## orthorhombic titanium disilicide (TiSi2) [#63], Si lattice sites left vacant at random, 6.1 per 100 lattice sites, or 9% of the Si sites, atoms at rest, averaged over directions
r2SCAN + Kubo-Greenwood on PBEsol geometries results
remark: not checked against measurements
residual electrical resistivity: 183 uOhm cm
specific residual resistivity of the defects ρ0/c: 30 μΩ cm per % of sites

## hexagonal vanadium disilicide (VSi2) [#180], O atoms randomly occupying interstitial sites, 3.2 per 100 lattice sites, atoms at rest, averaged over directions
PBEsol + Kubo-Greenwood results
remark: not checked against measurements; the host has few or slow carriers, so it may be off severalfold; the interstitials may not be on their most stable site; another site could change it twofold or more
residual electrical resistivity: 135 uOhm cm
specific residual resistivity of the defects ρ0/c: 43 μΩ cm per % of sites

## cubic hafnium mononitride (HfN) [#225], randomly distributed H_N substitutional defects, 2.9 per 100 lattice sites, or 6% of the N sites, atoms at rest, averaged over directions
LDA + Kubo-Greenwood on PBEsol geometries results
remark: not checked against measurements
residual electrical resistivity: 29.0 uOhm cm
specific residual resistivity of the defects ρ0/c: 10 μΩ cm per % of sites

## cubic IrAl [#221], Al lattice sites left vacant at random, 2.8 per 100 lattice sites, or 6% of the Al sites, atoms at rest, averaged over directions
LDA + Kubo-Greenwood on PBEsol geometries results
remark: not checked against measurements; over 15% unsure, as the sampled cells differ; the extrapolation to zero broadening is over 20% unsure; the cells have too few levels near the Fermi level for a sure extrapolation; may be somewhat high, as the method gives the perfect crystal a resistivity too; spin-orbit coupling, which is left out, would probably raise it
residual electrical resistivity: 10.3 uOhm cm
specific residual resistivity of the defects ρ0/c: 3.6 μΩ cm per % of sites